Simulation summary

We ran r2SCAN on a (011)-oriented surface of orthorhombic Ca2PdPtZn [Imm2, orthorhombic] (top layer Ca, then Pd) and found that its workfunction is 3.11 eV. When a (10-14)-oriented surface of rhombohedral LaZnSbS [R-3m, rhombohedral] (top layer ZnS, then LaSb) is calculated with r2SCAN+rVV10, the outward displacement of the outermost Zn atoms relative to the slab centre is -0.87 Å and the outward displacement of the outermost S atoms relative to the slab centre is 0.27 Å.